{"formula": "monoclinic hafnium oxide", "sg": "P21/c, monoclinic", "case": "sulfur–carbon complex (S_O–C_O), charge +1, spin 1/2, on the O site with 3 Hf at a mean 2.08 Å and the O site with 3 Hf at a mean 2.08 Å, about C1 symmetry, nucleus: Hf with 6 O at 2.04 to 2.29 Å and 1 S at 2.62 Å, 3.44 Å from the atom with the most spin", "xc": "r2SCAN on HSE06 geometries", "remark": "the isotropic part lacks core polarization", "isotropic ¹⁷⁷Hf hyperfine coupling a [MHz]": 39.8, "axial ¹⁷⁷Hf hyperfine coupling b (A∥ = a + 2b) [MHz]": 4.35}